DFT results

amorphous SiO2 with 4.1 OH/nm², reaction C4H7O2* + H2O → nPrCOOH + OH* at a full inhibitor layer of butanoic acid (bound by nPrCOOH + OH* → C4H7O2* + H2O; 3.4 per nm²), in-plane cell area 1.45 nm², pressure of the gas 10 Pa
functional: transition-state theory on optB88-vdW//r²SCAN+rVV10
remark: r2SCAN+rVV10 missed its lab check on layers' densities and losses; a higher saddle may lie on the way; one patch of a glass that a learned potential made; the loss may only thin the layer; the slab has a lower form
log10 of the net rate per site in s⁻¹ at 150 °C, for this reaction in the absence of competing ones: -4.9
log10 of the net rate per site in s⁻¹ at 250 °C, for this reaction in the absence of competing ones: -3.9
log10 of the net rate per site in s⁻¹ at 350 °C, for this reaction in the absence of competing ones: -3.2
log10 of the net rate per site in s⁻¹ at 450 °C, for this reaction in the absence of competing ones: -2.6

amorphous HfO2 with 6.7 OH per nm², reaction O-H* + Hf(MeCp)2Me(OMe) → O-Hf(MeCp)2Me* + MeOH (Hf(MeCp)2Me(OMe) = methoxo(methyl)bis(methylcyclopentadienyl)hafnium) at a full inhibitor layer of ethanol (bound by EtOH + OH* → C2H5O* + H2O; 5.9 per nm²), 1.19 nm² cell, gas at 10 Pa
functional: transition-state theory on ωB97M-V//r²SCAN+rVV10
remark: not checked against measurements; a surface atom is drawn up, over an unknown barrier; an unconfirmed saddle; one patch of a glass that a learned potential made; the separated products may be too high; with estimated vibrations
log10 of the net rate per site in s⁻¹ at 150 °C, for this reaction in the absence of competing ones: -28.5
log10 of the net rate per site in s⁻¹ at 250 °C, for this reaction in the absence of competing ones: -23.8
log10 of the net rate per site in s⁻¹ at 350 °C, for this reaction in the absence of competing ones: -20.7

clean (100) surface of TiN, reaction [C4H11O3Si]* + Mo(CO)6 → [C4H11O3Si]Mo(CO)5* + CO at a full inhibitor layer of butyltrihydroxysilane (bound by Si(nBu)(OH)3 → SiC4H11O3* + ½ H2; 5.6 per nm²), in-plane cell area 1.78 nm², pressure of the gas 10 Pa
functional: transition-state theory on optB88-vdW//r²SCAN+rVV10
remark: not checked against measurements; from a constrained structure, not a true saddle; the final products' energy is unknown; with estimated vibrations
log10 of the net rate per site in s⁻¹ at 150 °C, for this reaction in the absence of competing ones: -76.3
log10 of the net rate per site in s⁻¹ at 250 °C, for this reaction in the absence of competing ones: -62.1
log10 of the net rate per site in s⁻¹ at 350 °C, for this reaction in the absence of competing ones: -52.4